## Heusler TiCo$_{2}$Mn (110) surface, 4.1 Å film
DFT-PBE results
remark: doubtful
electron work function: 4.3 eV